DFT results

Within RPBE at r²SCAN's lattice, a complex of C replacing Si and Li in an interstitial position in α-quartz silicon(IV) oxide (charge 0, C1 symmetry, local vibrational mode: the highest of 3, mainly a stretch of O-C) (remark: its lab check passed, but had no case like this) is found to have a harmonic vibrational frequency of 1302 1/cm. Within r²SCAN+rVV10, the band of the antisymmetric deformation of GeH3 bonded to Si (4 modes per cell) at the reacting site after the step Ge2H6(g) → GeH3* + GeH3* (at the two atoms of one dimer (bare Si and bare Si)) on Si(001)-(2×1) slab with the remaining surface sites passivated by hydrogen (2.4 nm² cell) (remark: the product may have lower forms) is found to have an intensity-weighted mean harmonic frequency of 878 1/cm and a harmonic wavenumber after deuteration (H → D) of 624 1/cm.